First-principles data

trigonal NbTaZr (P3m1) was studied in r²SCAN, where its V/N equals 19.5 Å³/atom.